Computed values

When C5Si7 (P3m1) (shear strain of +5.4% between the [1-100] and [0001] directions) is calculated with PBE, the computed band gap is 0.00 eV.

When LaAg2In (Fm-3m) (-1.5% biaxial strain in the (110) plane) is calculated with PBEsol, the computed band gap is 0.00 eV.